Simulation summary

Mo1 Ta1 V2 (P4/mmm) | r²SCAN | interband ε2 at 3 eV 21 | interband ε2 at 5 eV 16
Ca2 Ir4 Si3 Ti1 (P-4m2) | r²SCAN | interband ε2 at 0.5 eV 33 | interband ε2 at 0.75 eV 25 | interband ε2 at 1 eV 22 | interband ε2 at 1.25 eV 20 | interband ε2 at 1.5 eV 25 | interband ε2 at 2 eV 17
Co2 Fe1 Si1 (P4/mmm) | r²SCAN | interband ε2 at 3 eV 16 | interband ε2 at 5 eV 7.3
Pt1 Sn2 Sr1 (Cmcm) | r²SCAN | interband ε2 at 0.5 eV 42 | interband ε2 at 0.75 eV 28 | interband ε2 at 1 eV 25 | interband ε2 at 1.25 eV 16 | interband ε2 at 1.5 eV 12 | interband ε2 at 2 eV 12
Ca1 Sb1 Y1 (I4/mmm) | r2SCAN+rVV10 | interband ε2 at 0.5 eV 15 | interband ε2 at 0.75 eV 12 | interband ε2 at 1 eV 14 | interband ε2 at 1.25 eV 12 | interband ε2 at 1.5 eV 9.0 | interband ε2 at 2 eV 5.6
Ag2 Y6 Zn1 (Immm) | r²SCAN | interband ε2 at 3 eV 8.1 | interband ε2 at 5 eV 4.7
NbNi2Zn (Fm-3m) | r²SCAN | interband ε2 at 0.5 eV 68 | interband ε2 at 0.75 eV 42 | interband ε2 at 1 eV 19 | interband ε2 at 1.25 eV 15 | interband ε2 at 1.5 eV 14 | interband ε2 at 2 eV 28
Cr1 Ga1 Mn1 W1 (F-43m) | r²SCAN | interband ε2 at 0.5 eV 30 | interband ε2 at 0.75 eV 12 | interband ε2 at 1 eV 13 | interband ε2 at 1.25 eV 12 | interband ε2 at 1.5 eV 18 | interband ε2 at 2 eV 24